InGaZnO4 (amorphous), O atom (bonded to 3 In; 2.67 Å from the defect) at an O vacancy holding one H (charge -1; as H on metal; the missing O was bonded to 3 In and 1 Ga; nearest metals In at 2.1 Å, In at 2.3 Å, Ga at 2.4 Å, In at 2.6 Å and Ga at 3.7 Å) | DFT-r2SCAN (remark: such values missed their lab check; a learned potential made the glass; metals trap two of the electrons, and in HSE06 such forms are almost never as stable as charge +1) | quadrupole coupling C_Q of ¹⁷O: 6.07 MHz | field-gradient asymmetry η: 0.30